Computed values

Compound & Space group & Theory & Calculated bandgap [eV] \\
\hline
Ge3 O8 Ti1 & Cmmm, no. 65 & G0W0 with spin-orbit coupling & 4.1 \\